{"compound": "SnGeCr2Te6", "system": "sheet", "method": "PBE", "remark": "doubtful: it includes the strain energy of another functional's geometry", "mixing energy relative to isostructural GeCrTe3 and SnCrTe3 sheets [meV/atom]": 4.031}